## Li3Pt2As (I41/amd)
r²SCAN results
permittivity at 633 nm (ε1): -0.85
permittivity at 633 nm (ε2): 22

## Sr2Ga3Ge4 (Cmce)
r²SCAN results
volume: 21.6 Å³ per atom